Simulation summary

α-cristobalite SiO2(101) at a coverage of 4.9 Cl nm⁻², tetrakis(ethylmethylamido)hafnium adsorbed, surface cell area 1.63 nm²; transition-state theory on ωB97M-V//r²SCAN+rVV10 (remark: not checked against measurements); log10 of the rate constant of molecular desorption in s⁻¹ (150 °C): 11.0; log10 of the rate constant of molecular desorption in s⁻¹ (250 °C): 12.6